Simulation summary

Ba3In2O6 (#139), indium interstitial, growth conditions most conducive to defect formation; r2SCAN with HSE06 band edges (remark: further charges may be stable); formation energy in the +3 charge state with the Fermi level at the valence band maximum: -3.28 eV; formation energy in the +2 charge state with the Fermi level at the valence band maximum: -1.28 eV; formation energy in the +1 charge state with the Fermi level at the valence band maximum: 0.77 eV; formation energy in the 0 charge state with the Fermi level at the valence band maximum: 2.86 eV
β-NaFeO2-type MgSnN2, antisite nitrogen on the tin sublattice, μ_i fixed by the host's decomposition phases; r2SCAN with HSE06 band edges; formation energy in the +2 charge state with the Fermi level at the valence band maximum: 4.19 eV
ordered Cd0.875Zn0.125Te (#216), samarium replacing cadmium, Wyckoff position 24g (0.0, 0.25, 0.25), chemical potential limit giving the lowest defect formation energy; r2SCAN+rVV10 with HSE06 band edges (remark: further charges may be stable); formation energy in the -1 charge state with the Fermi level at the valence band maximum: 3.95 eV
Ca2Al2Hf2O9 (#60), silicon replacing aluminum, growth conditions most conducive to defect formation; r2SCAN with HSE06 band edges; formation energy in the 0 charge state with the Fermi level at the valence band maximum: 1.40 eV
3C-SiC (F-43m), Mn on Si's site, in the growth that favours it most; r2SCAN with HSE06 band edges; formation energy in the +1 charge state with the Fermi level at the valence band maximum: 1.11 eV
Hf2ON2 (#1), carbon replacing oxygen, under growth conditions most conducive to the defect, on the 1a site at (0.22, 0.74, 0.21); r2SCAN with HSE06 band edges (remark: further charges may be stable); formation energy in the +3 charge state with the Fermi level at the valence band maximum: -0.58 eV; formation energy in the +1 charge state with the Fermi level at the valence band maximum: 2.27 eV
InVO4-III, silicon replacing vanadium, growth conditions most conducive to defect formation; r2SCAN with HSE06 band edges (remark: further charges may be stable); formation energy in the 0 charge state with the Fermi level at the valence band maximum: 1.91 eV; formation energy in the -1 charge state with the Fermi level at the valence band maximum: 3.76 eV
bixbyite In2O3 (Ia-3), interstitial Cr, in the growth that favours it most; r2SCAN with HSE06 band edges (remark: further charges may be stable); formation energy in the +4 charge state with the Fermi level at the valence band maximum: -5.14 eV; formation energy in the +3 charge state with the Fermi level at the valence band maximum: -4.83 eV
BaCaO2 (Pnma), La on Ba's site, in the growth that favours it most; r2SCAN with HSE06 band edges (remark: further charges may be stable); formation energy in the +1 charge state with the Fermi level at the valence band maximum: -2.99 eV
DyNbO4 (#88), niobium interstitial, growth conditions most conducive to defect formation; r2SCAN with HSE06 band edges; formation energy in the -1 charge state with the Fermi level at the valence band maximum: 8.09 eV
CaBi2HfO6 (R3), Al on Hf's site, in the growth that favours it most; r2SCAN with HSE06 band edges; formation energy in the -1 charge state with the Fermi level at the valence band maximum: 2.32 eV
Ti2SnO6 (#162), antimony replacing tin, growth conditions most conducive to defect formation; r2SCAN with HSE06 band edges; formation energy in the 0 charge state with the Fermi level at the valence band maximum: 0.62 eV
B-Nb2O5 (C2/c), W on Nb's site, in the growth that favours it most; r2SCAN with HSE06 band edges (remark: further charges may be stable); formation energy in the +1 charge state with the Fermi level at the valence band maximum: -3.07 eV
GaSb, manganese replacing gallium, growth conditions most conducive to defect formation; r2SCAN+rVV10 with HSE06 band edges; formation energy in the 0 charge state with the Fermi level at the valence band maximum: 0.96 eV; formation energy in the -1 charge state with the Fermi level at the valence band maximum: 1.07 eV
ordered Hf0.75Ti0.25O2 (#121), nitrogen replacing oxygen, 8i site, fractional coordinates 0.22, 0.22, 0.41, growth regime where this defect forms most readily; r2SCAN with HSE06 band edges (remark: further charges may be stable); formation energy in the 0 charge state with the Fermi level at the valence band maximum: 3.04 eV; formation energy in the -1 charge state with the Fermi level at the valence band maximum: 4.54 eV
Ge2SiO6 (#15), antimony replacing germanium, growth conditions most conducive to defect formation; r2SCAN with HSE06 band edges; formation energy in the +1 charge state with the Fermi level at the valence band maximum: -1.40 eV; formation energy in the 0 charge state with the Fermi level at the valence band maximum: 1.90 eV; formation energy in the -1 charge state with the Fermi level at the valence band maximum: 5.47 eV